Rb2YH5 (I4mm)
functional: HISS
conduction-band effective mass: 1.67 m₀